Simulation summary

the reaction Ru(dmbd)(CO)3* → Ru(CH3C(CH)C(CH2)CH3)(CO)3* + H* on Ru(10-11), dmbd: 2,3-dimethylbutadiene / harmonic transition-state theory on r2SCAN+rVV10//rev-vdW-DF2 (remark: the same calculation in rev-vdW-DF2 missed its lab check on barriers; it probably has a faster way to split) / decadic logarithm of the forward rate coefficient in s⁻¹ at 200 °C: 11.1 / decadic logarithm of the forward rate coefficient in s⁻¹ at 300 °C: 11.5 / decadic logarithm of the forward rate coefficient in s⁻¹ at 400 °C: 11.8 / 300 °C reverse rate constant per site at unit coverages, log10(k/s⁻¹): 4.4 / log10 γ at 300 °C, γ = reaction probability per gas-surface collision: 0.0
CH3C(O)O* dissociation to CH2C(O)O* + H* at the (321) surface of molybdenum / harmonic transition-state theory on RPBE//rev-vdW-DF2 / decadic logarithm of the forward rate coefficient in s⁻¹ at 200 °C: -2.8 / decadic logarithm of the forward rate coefficient in s⁻¹ at 300 °C: -0.3 / decadic logarithm of the forward rate coefficient in s⁻¹ at 400 °C: 1.4 / 300 °C reverse rate constant per site at unit coverages, log10(k/s⁻¹): 2.4